- NbSn<sub>3</sub>Se<sub>8</sub> [P3m1]: MS1 (remark: doubtful: it includes the strain energy of another functional's geometry) ΔH<sub>f</sub> -0.4 eV atom⁻¹
- CoNi<sub>5</sub>Al [I4mm]: revTPSS (remark: doubtful: it includes the strain energy of another functional's geometry) ΔH<sub>f</sub> -0.1 eV atom⁻¹